Computed values

At the r2SCAN+rVV10 level, the reaction HfCp(OMe)3 → Hf(C5H5)(OMe)2* + OMe* (HfCp(OMe)3 = (cyclopentadienyl)trimethoxohafnium) at a full inhibitor layer of acetylacetone (enol) (bound by Hacac → C5H7O2* + ½ H2; 2.7 per nm²), less one molecule per cell, on clean Cu(111) (1.48 nm² cell) (remark: the inhibitors move aside, over an unknown barrier) shows a Bader charge of the reacting Cu atom at the transition state of 0.20 e, a Bader charge of the reacting Hf atom at the transition state of 2.30 e and a Bader charge of the reacting O atom at the transition state of -1.17 e.